When Sc4GaC2Sb (space group P-6m2) is calculated with MS1, the density of states within about 0.4 eV of the Fermi energy is 0.302 states/eV per atom.